Calculated properties

crystal & space group & theory & highest Γ-point phonon frequency of the simulation cell [cm⁻¹] & ΔH_mix relative to ScClI2 (C2/m) and ScClBr2 (C2/m) [meV per atom] \\
\hline
ScClIBr & C2 & HSE06+D3 & 320.5 & 3.709 \\